First-principles data

When Sr2CaF6 (space group Immm) is calculated with SevenNet-l3i5 (machine-learned potential), the lowest optical phonon at the zone centre (negative if imaginary) is 108.0 cm⁻¹.

We ran PET-OMat-S (machine-learned potential) on hexagonal close-packed Ta and found that its lowest optical phonon at the zone centre (negative if imaginary) is -68.20 cm⁻¹.